DFT results

r2SCAN predicts that melt-quenched amorphous Ca0.55Mg0.45 (remark: a learned potential made the glass; this method failed its lab check) has a total thermal conductivity (100 K) of 4.12 W/(m K), a total thermal conductivity (150 K) of 6.02 W/(m K), a total thermal conductivity (200 K) of 7.90 W/(m K), a total thermal conductivity (250 K) of 9.76 W/(m K), a total thermal conductivity (400 K) of 15.3 W/(m K) and a total thermal conductivity (500 K) of 18.9 W/(m K).
r2SCAN predicts that glassy Ti0.69N0.31 (remark: a learned potential made the glass; some cells are partly ordered; this method failed its lab check) has a total thermal conductivity (100 K) of 1.61 W/(m K), a total thermal conductivity (150 K) of 2.31 W/(m K), a total thermal conductivity (200 K) of 2.94 W/(m K), a total thermal conductivity (250 K) of 3.54 W/(m K), a total thermal conductivity (400 K) of 5.28 W/(m K) and a total thermal conductivity (500 K) of 6.44 W/(m K).
r2SCAN gives glassy Ni0.54Zr0.19N0.27 (remark: a learned potential made the glass; the alloy has partly unmixed; this method failed its lab check) a total thermal conductivity (100 K) of 1.41 W/(m K), a total thermal conductivity (150 K) of 1.98 W/(m K), a total thermal conductivity (200 K) of 2.51 W/(m K), a total thermal conductivity (250 K) of 3.03 W/(m K), a total thermal conductivity (400 K) of 4.54 W/(m K) and a total thermal conductivity (500 K) of 5.55 W/(m K).
r2SCAN gives amorphous Ti60Zr40 (remark: a learned potential made the glass; some cells are partly ordered; this method failed its lab check) a total thermal conductivity (100 K) of 2.00 W/(m K), a total thermal conductivity (150 K) of 2.82 W/(m K), a total thermal conductivity (200 K) of 3.59 W/(m K), a total thermal conductivity (250 K) of 4.35 W/(m K), a total thermal conductivity (400 K) of 6.63 W/(m K) and a total thermal conductivity (500 K) of 8.18 W/(m K).
r2SCAN gives melt-quenched amorphous W0.76Zr0.24 (remark: a learned potential made the glass; some cells are partly ordered; this method failed its lab check) a total thermal conductivity (600 K) of 10.8 W/(m K).
r2SCAN gives melt-quenched amorphous Mo0.34W0.16Ti0.1B0.4 (remark: a learned potential made the glass; this method failed its lab check) a total thermal conductivity (100 K) of 1.76 W/(m K), a total thermal conductivity (150 K) of 2.53 W/(m K), a total thermal conductivity (200 K) of 3.28 W/(m K), a total thermal conductivity (250 K) of 4.03 W/(m K), a total thermal conductivity (400 K) of 6.30 W/(m K) and a total thermal conductivity (500 K) of 7.84 W/(m K).
r2SCAN predicts that melt-quenched amorphous Cu0.64La0.23Mg0.13 (remark: a learned potential made the glass; this method failed its lab check) has a total thermal conductivity (100 K) of 2.23 W/(m K), a total thermal conductivity (150 K) of 3.21 W/(m K), a total thermal conductivity (200 K) of 4.17 W/(m K), a total thermal conductivity (250 K) of 5.12 W/(m K), a total thermal conductivity (400 K) of 7.89 W/(m K) and a total thermal conductivity (500 K) of 9.73 W/(m K).
r2SCAN predicts that melt-quenched amorphous W0.74Ni0.26 (remark: a learned potential made the glass; this method failed its lab check) has a total thermal conductivity (600 K) of 11.2 W/(m K).